Simulation summary

Boltzmann equation in r2SCAN gives La2TeS2 (space group #164) a wave-like tunneling fraction of the lattice thermal conductivity at 300 K from the Boltzmann transport equation with r2SCAN of 1.52 %, a maximum-to-minimum directional phonon thermal conductivity ratio at 300 K from the r²SCAN functional of 1.1, a lattice thermal conductivity along the least conductive direction at 300 K (r2SCAN) of 4.07 W m⁻¹ K⁻¹, a mean relative phonon linewidth at 300 K (r2SCAN) of 1.4 % and an average lattice thermal conductivity at 300 K from the Boltzmann transport equation with r2SCAN of 4.20 W m⁻¹ K⁻¹. Boltzmann equation in r2SCAN+rVV10 gives BiSb3Te6 (space group #160) a wave-like tunneling fraction of the lattice thermal conductivity at 300 K from the Boltzmann transport equation with r2SCAN of 15.00 %, a r2SCAN+vdW average phonon linewidth-to-frequency ratio at 300 K of 3.3 % and an average lattice thermal conductivity at 300 K from the Boltzmann transport equation with r2SCAN of 1.25 W m⁻¹ K⁻¹. In the lab, Bi0.5Sb1.5Te3 (alloy, R-3m) shows a thermal conductivity of 1.42 W/(m K) (298 K, with 4 wt% excess Te and 1 wt% Se added, total conductivity).